Simulation summary

trigonal HfPtCl6 (#149), at 3 GPa by DFT (LDA) → electronic DOS in a window of about ±0.2 eV centered on the Fermi energy 0.794 states/eV per atom
monoclinic CoPdNi2Ge4 (#6), -1.2% biaxial strain in the (001) plane by DFT-PBEsol → cell parameter a 5.352 Å, b lattice parameter 3.370 Å, length of lattice vector c 6.005 Å, mass density 8.789 g/cm^3, mean nearest-neighbor separation 2.343 Å, d_min(Ge–first shell) 2.272 Å